Calculated properties

crystal	case	functional	remark	thermochemical threshold at 0 K [eV]
dissociative electron capture by gaseous HNC to give NH + C⁻	parent molecule: hydrogen isocyanide	B2GP-PLYP-D3(BJ)//ωB97X-D3(BJ)	not checked against measurements	7.78
gas-phase dissociative electron attachment e⁻ + PMe2(iPr) → PMe(iPr) + CH3⁻	-	PBE0-D3(BJ)//ωB97X-D3(BJ)	not checked against measurements	3.12
gas-phase dissociative ionization e⁻ + nPrNH2 → C2H5⁺ + CH2NH2 + 2 e⁻	parent molecule: propylamine	B2GP-PLYP-D3(BJ)//ωB97X-D3(BJ)	this method's mean absolute error is over its lab check's limit	11.40
ionizing electron–C₂F₅ collision in the gas phase that yields the CF₃ cation, a neutral CF₂ fragment and 2 free electrons	parent molecule: pentafluoroethyl radical	PBE0-D3(BJ)//ωB97X-D3(BJ)	not checked against measurements	11.66
gas-phase dissociative electron attachment e⁻ + Hf(EtCp)(NMe2)2 → Hf(EtCp)(NMe2)⁻ + NMe2	-	ωB97M-V//ωB97X-D3(BJ)	not checked against measurements	3.67
the gas-phase dissociative electron attachment e⁻ + PbH4 → PbH3⁻ + H	-	r2SCAN-D4//ωB97X-D3(BJ)	not checked against measurements	0.57
the gas-phase dissociative ionization e⁻ + GeClBr → GeBr⁺ + Cl + 2 e⁻	-	CCSD(T)//ωB97X-D3(BJ)	not checked against measurements	11.27
gas-phase dissociative electron attachment e⁻ + AlMe2(NMe2) → AlMe(NMe2)⁻ + CH3	-	PBE0-D3(BJ)//ωB97X-D3(BJ)	not checked against measurements	2.52
the gas-phase dissociative ionization e⁻ + CF3CHFCHF2 → CF3CHFCHF⁺ + F + 2 e⁻	parent molecule: 1,1,1,2,3,3-hexafluoropropane	r2SCAN-D4//ωB97X-D3(BJ)	-	13.83
dissociative electron capture by gaseous SO(OH)₂ to give S(OH)₂ + O⁻	parent molecule: sulfurous acid	r2SCAN-D4//ωB97X-D3(BJ)	not checked against measurements	3.62
gas-phase dissociative electron attachment e⁻ + AlMe2F → AlMe2 + F⁻	-	B2GP-PLYP-D3(BJ)//ωB97X-D3(BJ)	not checked against measurements	3.53
gas-phase electron-impact dissociative ionization CF + e⁻ → F⁺ + C + 2e⁻	-	PBE0-D3(BJ)//ωB97X-D3(BJ)	not checked against measurements	23.18
gas-phase ion-pair formation e⁻ + Ru(acac)3 → Ru(acac)2⁺ + acac⁻ + e⁻	acac: acetylacetonato	r2SCAN-D4//ωB97X-D3(BJ)	not checked against measurements; an electronic state is unsure	6.81
the gas-phase dissociative ionization e⁻ + Sn(OtBu)3 → Sn(OtBu)2 + OtBu⁺ (rearranged) + 2 e⁻	-	r2SCAN-D4//ωB97X-D3(BJ)	not checked against measurements	7.44
ionizing electron–Sb(CF₃)Cl₂ collision in the gas phase that yields the SbCl₂ cation, a neutral CF₃ fragment and 2 free electrons	-	ωB97M-V//ωB97X-D3(BJ)	not checked against measurements	10.64
B⁺ + I + 2e⁻ channel of gas-phase BI electron ionization	-	ωB97M-V//ωB97X-D3(BJ)	not checked against measurements	11.60
gas-phase dissociative electron attachment e⁻ + SnMe2(OMe) → SnMe2 + OCH3⁻	-	CCSD(T)//ωB97X-D3(BJ)	not checked against measurements	0.75
MoHCl₃⁺ + H + 2e⁻ channel in electron ionization of gaseous MoH₂Cl₃	-	r2SCAN-D4//ωB97X-D3(BJ)	not checked against measurements	10.64
gas-phase reaction e + GeH₂I₂ → GeHI₂ + H⁺ + 2e	-	r2SCAN-D4//ωB97X-D3(BJ)	not checked against measurements	16.67
dipolar dissociation (DD) channel e⁻ + MoCl(NH₂) → Cl⁻ + [Mo(NH₂)]⁺ + e⁻ (gas phase)	-	PBE0-D3(BJ)//ωB97X-D3(BJ)	not checked against measurements	7.67
gas-phase dissociative electron attachment e⁻ + SiF3(OiPr) → SiF3 + OiPr⁻	-	CCSD(T)//ωB97X-D3(BJ)	not checked against measurements	3.75
ionizing electron–IrF(CO) collision in the gas phase that yields the IrF cation, a neutral CO fragment and 2 free electrons	-	r2SCAN-D4//ωB97X-D3(BJ)	not checked against measurements	12.65
gas-phase dissociative ionization e⁻ + FeCpH(CO)2 → FeCpH(CO)⁺ (rearranged) + CO + 2 e⁻	-	ωB97M-V//ωB97X-D3(BJ)	not checked against measurements	8.38
gas-phase ion-pair formation e⁻ + SiHMe → SiMe⁺ + H⁻ + e⁻	-	PBE0-D3(BJ)//ωB97X-D3(BJ)	not checked against measurements	9.57